{"formula": "(Na, Y)-codoped ZnO in the rocksalt structure (4.17% and 4.17% of cation sites, respectively)", "case": "zero pressure, one Zn₄₄Na₂Y₂O₄₈ SQS", "xc": "r²SCAN+rVV10", "effective number of nearest neighbors of Zn": 5.9, "average bond length lav of Zn [Å]": 2.130, "effective number of nearest neighbors of Y": 6.0, "average bond length lav of Y [Å]": 2.232, "effective number of nearest neighbors of Na": 6.0, "average bond length lav of Na [Å]": 2.276}
{"formula": "(Li, Al)-codoped ZnO in the rocksalt structure (8.33% and 8.33% of cation sites, respectively)", "case": "zero pressure, one Zn₄₀Li₄Al₄O₄₈ SQS", "xc": "r²SCAN+rVV10", "effective number of nearest neighbors of Zn": 5.9, "average bond length lav of Zn [Å]": 2.115, "effective number of nearest neighbors of Al": 6.0, "average bond length lav of Al [Å]": 1.945, "effective number of nearest neighbors of Li": 5.8, "average bond length lav of Li [Å]": 2.151}
{"formula": "layered hexagonal (held flat) ZnO with Zr on 2.08% of the cation sites and compensating vacancies on 2.08% of the cation sites", "case": "stress-free, one quasi-random Zn46ZrO48 cell", "xc": "r²SCAN+rVV10", "effective number of nearest neighbors of Zn": 4.4, "average bond length lav of Zn [Å]": 2.020, "effective number of nearest neighbors of Zr": 4.7, "average bond length lav of Zr [Å]": 2.030, "effective number of nearest neighbors of O": 4.3, "average bond length lav of O [Å]": 2.021}
{"formula": "wurtzite ZnO with In on 8.33% of the cation sites and compensating vacancies on 4.17% of the cation sites", "case": "stress-free, one quasi-random Zn42In4O48 cell", "xc": "r²SCAN+rVV10", "effective number of nearest neighbors of Zn": 4.0, "average bond length lav of Zn [Å]": 1.968, "effective number of nearest neighbors of In": 4.2, "average bond length lav of In [Å]": 2.081, "effective number of nearest neighbors of O": 3.8, "average bond length lav of O [Å]": 1.975}
{"formula": "Co-doped layered hexagonal ZnO (8.33% of cation sites, layers held flat)", "case": "zero pressure, one Zn₄₄Co₄O₄₈ SQS", "xc": "r²SCAN+rVV10", "effective number of nearest neighbors of Zn": 4.4, "average bond length lav of Zn [Å]": 2.024, "effective number of nearest neighbors of Co": 4.5, "average bond length lav of Co [Å]": 2.025, "effective number of nearest neighbors of O": 4.4, "average bond length lav of O [Å]": 2.024}
{"formula": "Cd-substituted wurtzite ZnS (16.7% cation-site substitution)", "case": "zero pressure, one Zn₄₀Cd₈S₄₈ SQS", "xc": "r²SCAN+rVV10", "effective number of nearest neighbors of Zn": 4.0, "average bond length lav of Zn [Å]": 2.333, "effective number of nearest neighbors of Cd": 4.0, "average bond length lav of Cd [Å]": 2.504, "effective number of nearest neighbors of S": 3.9, "average bond length lav of S [Å]": 2.353}